Compound	Space group	Theory	Result	expt.
Ba2Pd3AuSb4	P-4m2	r²SCAN+rVV10	interband ε2 (3 eV) 8.6; interband ε2 (5 eV) 7.6	-
Ge(N$_{2}$H$_{6}$)F$_{6}$·H$_{2}$O	Pnma	r²SCAN+rVV10	mean electron mass 0.78 m_e	-
Pa9O2N14	P-3	DFT-r2SCAN	volume 14.3 Å³/atom	-
Ti$_{5}$Pt	Cmmm	DFT-r2SCAN	largest spin moment within a sphere 1.03 μB	-
Y$_{4}$SiSe$_{3}$	Pm$\bar{3}$m	DFT-r2SCAN	mean Bader basin volume (Y) 16.1 Å³; mean Bader basin volume (Si) 35.1 Å³; mean Bader basin volume (Se) 31.5 Å³	-
Ca$_{4}$AsNTe	Cmcm	r²SCAN+rVV10	nearest neighbours (Ca–N) 2.35 Å; nearest neighbours (Ca–As) 3.03 Å; nearest neighbours (Ca–Te) 3.11 Å	-
Ni$_{5}$Ge$_{3}$	Cmmm	DFT-r2SCAN	nearest neighbours (Ni–Ge) 2.31 Å; nearest neighbours (Ni–Ni) 2.50 Å	-
RbKNpBr$_{6}$	P$\bar{3}$1c	r²SCAN+U	magnetisation 0.092 T	-
CuIn$_{5}$Se$_{4}$S$_{4}$	P$\bar{4}$2m	DFT-HSE06	calculated band gap 1.36 eV	CuIn5Se4S4 (phase not stated): band gap 1.3 eV (film, spray-pyrolysed)
Sr$_{3}$Ga$_{9}$Al$_{2}$	Immm	DFT-r2SCAN	calculated band gap 0.00 eV	-
LaAlGeO5	C2/c, No. 15	DFT-r2SCAN	calculated band gap 4.42 eV	-
Y$_{2}$AgBi$_{4}$	P$\bar{4}$m2	r²SCAN+rVV10	unscreened plasma energy of free electrons 4.96 eV; least unscreened plasma energy over polarisations 2.90 eV; lowest plasmon 13.23 eV; sunlight absorbed by an opaque piece 40 %; daylight through a 10 nm film 29 %; width of hyperbolic range 0.00 eV	-